{"compound": "triclinic CsHP", "space_group": "P1, no. 1", "system": "K on the Cs site (10-fold site), on 1 of 12 sublattice sites", "method": "r2SCAN", "ΔE_sub [eV]": 0.2}
{"compound": "TiPtAuCu", "space_group": "I-4m2", "system": "(100) surface, 9.7 Å film", "method": "PBEsol", "surface energy γ [J/m^2]": 2.1}
{"compound": "monoclinic PtS6SnTi", "space_group": "Cm, no. 8", "method": "HSEsol", "theoretical E_gap [eV]": 1.7}
{"compound": "Rh2AgZn3", "space_group": "Cmmm", "method": "PET-MAD-S 1.6 (machine-learned potential)", "B0 [GPa]": 151}
{"compound": "As2EuRu2", "system": "(101)-oriented film, thickness ≈ 8 Å, Sb substituted for the outermost As", "method": "PBEsol+SOC", "vacuum work function [eV]": 4.6}
{"compound": "triclinic Cl7Mo2O2Tl", "space_group": "P-1, no. 2", "system": "Sc on the Mo site (5-fold site), on 1 of 8 sublattice sites", "method": "TASK", "M_tot per cell [μ_B]": 5, "maximum site-projected spin moment [μ_B]": 0.934}
{"compound": "PdTe5", "space_group": "P2/m", "system": "(100) surface, 20.3 Å film", "method": "PET-OMat-S (machine-learned potential)", "surface energy γ [J/m^2]": 0.2}
{"compound": "AlGdO3 perovskite(100)", "system": "5.3 Å thick", "method": "EV93", "magnetization M [μ_B/atom]": 1.4}